DFT-PBEsol run on c-HfO2 finished: energy per atom referenced to the Pca21 structure = 48.03 meV per atom